Computed values

At the harmonic transition-state theory on rev-vdW-DF2 level, the Langmuir–Hinshelwood reaction O* + H$_2$O* → 2 OH* on Rh(100) (remark: this method missed its lab check on barriers; the saddle is mainly another motion than the bond's breaking) shows a log₁₀(k$_1$/s⁻¹), forward step, per site with θ = 1 for each adsorbed reactant, T = 200 °C of 11.4, a log₁₀(k$_1$/s⁻¹), forward step, per site with θ = 1 for each adsorbed reactant, T = 300 °C of 11.2 and a log₁₀(k$_1$/s⁻¹), forward step, per site with θ = 1 for each adsorbed reactant, T = 400 °C of 11.1.